Simulation summary

We ran DFT (r2SCAN) on hexagonal GdPt2In (P63/mmc, #194) and found that its calculated band gap is 0.0 eV.